Calculated properties

1. HfO2 film on the Ge(001) substrate, Ge atom (bonded to 1 Cl at 2.22 Å and 3 Ge at 2.43 to 2.55 Å; bonded to the added Cl; 0.8 Å into the Ge from the interface) at a Ge dangling bond (backed by three Ge) with added Cl (charge 0; 0.2 Å into the amorphous HfO2 from the interface) in a stack: HSE06 (remark: one small model of the interface; includes a wider rearrangement of the stack) IAO-derived net atomic charge q(Ge) in the ground state 0.23 e